Calculated properties

Compound, Symmetry, Case, Method, Remark, DOS near EF (about ±0.2 eV) [states/eV per atom]
MgCr2Cl6, C2/m, -, rVV10, doubtful: two programs disagree under rVV10, 0.513
D1a WNi4, -, biaxially strained by +3% in the (110) plane, WC, -, 0.980